When trigonal ScCu2GaO4 (P-3m1, No. 164) is calculated with PBEsol+U (remark: doubtful), the hole conductivity effective mass (directional harmonic mean) is 3.266 m0.
When hexagonal NbMoS4 (P-6m2, No. 187) is calculated with LDA, the atomic volume is 17 A^3/atom.
When rhombohedral NiAgAl2 (R3m, No. 160) (-3% equibiaxial strain in (0001)) is calculated with PBEsol, the electronic DOS in a window of about ±0.2 eV centered on the Fermi energy is 0.440 states/eV per atom, the ⟨vF⟩ is 5.424 10⁵ m/s and the mean in-plane normal stress in the tension-positive convention is -7.761 GPa.
When trigonal VSn2Se6 (P-3m1, No. 164) is calculated with vdW-DF-C09, the magnetic moment is 0.1 Bohr magnetons per atom.